## amorphous InGaZnO4 (cooled at 3 K/ps), Zn atom (bonded to 5 O; 2.84 Å from the defect) at interstitial H (charge -1; as H on metal; nearest metals Zn at 1.6 Å, Ga at 2.0 Å, Zn at 2.2 Å, Zn at 2.8 Å and Ga at 2.9 Å)
r2SCAN meta-GGA results
remark: such values missed their lab check; a learned potential made the glass; usually not the lowest form at this charge
quadrupole coupling C_Q of ⁶⁷Zn: 17.1 MHz
field-gradient asymmetry η: 0.44

## a-In-Zn-O (cation ratio In:Zn = 1:3), Zn atom (bonded to 5 O at 1.98 to 2.40 Å), quenched structure 2, no defects
r²SCAN with semicore states results
remark: such values missed their lab check; a learned potential made the glass
quadrupole coupling C_Q of ⁶⁷Zn: 19.9 MHz